RPBE gives substitutional Si on the Al site (4-fold site) in Ba-In-Al compound BaIn$_{2}$Al$_{2}$ (Imm2) (x_Si = 10%) a density of states N(E) averaged over approximately E$_{F}$ ± 0.4 eV of 0.305 states/eV per atom.